At the hybrid DFT (HSE06) level, monoclinic Ba2BiTaO6 ([001] axis strained uniaxially by -0.75%) shows a lattice constant a of 10.42 Å, a lattice constant b of 6.057 Å, a lattice constant c of 6.047 Å, a density of 8.079 g/cm³, a mean distance to the nearest neighbour of 2.163 Å and a shortest distance from Ta to its first shell of neighbours of 1.991 Å.

According to HSE06+D3, ZrTiSnS6 in R3, No. 146 (-1% (0001) biaxial strain) has a lattice constant a of 6.136 Å, a lattice constant c of 18.09 Å, a density of 3.802 g/cm³, a mean distance to the nearest neighbour of 2.454 Å, a shortest distance from Ti to its first shell of neighbours of 2.427 Å and a longest distance from Ti to its first shell of neighbours of 2.429 Å.

According to DFT (r2SCAN), PdAuIn in I4mm, No. 107 ([001] axis strained uniaxially by -0.75%) has a lattice constant a of 3.482 Å, a lattice constant c of 8.765 Å, a density of 13.07 g/cm³, a mean distance to the nearest neighbour of 2.842 Å, a shortest distance from Au to its first shell of neighbours of 2.880 Å and a longest distance from Au to its first shell of neighbours of 2.885 Å.

According to DFT (PBEsol), Pb2BiTaO6 in C2/m has a lattice constant a of 10.08 Å, a lattice constant b of 5.872 Å, a lattice constant c of 6.089 Å, a density of 10.05 g/cm³, a mean distance to the nearest neighbour of 2.130 Å and a β of the conventional cell of 124.4 °.

At the DFT (r2SCAN) level, WMoRuNi in Pmm2, No. 25 ([010] axis strained uniaxially by -1.6%) shows a lattice constant a of 2.773 Å, a lattice constant b of 4.253 Å, a lattice constant c of 4.703 Å, a density of 13.16 g/cm³, a mean distance to the nearest neighbour of 2.634 Å and a shortest distance from W to its first shell of neighbours of 2.652 Å.

At the DFT (r2SCAN) level, B8 BeTe shows a lattice constant a of 3.855 Å, a lattice constant c of 6.035 Å, a density of 5.841 g/cm³, a mean distance to the nearest neighbour of 2.689 Å, a shortest distance from Te to its first shell of neighbours of 2.689 Å and a longest distance from Te to its first shell of neighbours of 2.689 Å. Experiment gives BeTe (F-43m) a density of 5.09 g/cm³.

At the DFT (r2SCAN) level, ScRhCoSi2 in C2 (+0.5% uniaxial strain along [100]) shows a lattice constant a of 5.508 Å, a lattice constant b of 16.38 Å, a lattice constant c of 5.550 Å, a density of 6.026 g/cm³, a mean distance to the nearest neighbour of 2.395 Å and a shortest distance from Si to its first shell of neighbours of 2.221 Å.

At the DFT (PBEsol) level, Ti2Co in I4/mmm shows a lattice constant a of 2.953 Å, a lattice constant c of 9.454 Å, a density of 6.231 g/cm³, a mean distance to the nearest neighbour of 2.555 Å, a shortest distance from Ti to its first shell of neighbours of 2.555 Å and a longest distance from Ti to its first shell of neighbours of 3.255 Å.